Computed values

- MnFe2PdNi2 (P4/mmm): BEEF-vdW (remark: doubtful: it includes the strain energy of another functional's geometry) ΔH<sub>f</sub> -0.03 eV atom⁻¹
- monoclinic intermetallic Ti<sub>2</sub>Co<sub>3</sub>Ir<sub>2</sub>Pt (C2/m): DFT-HSE06 ΔH<sub>f</sub> -0.34 eV atom⁻¹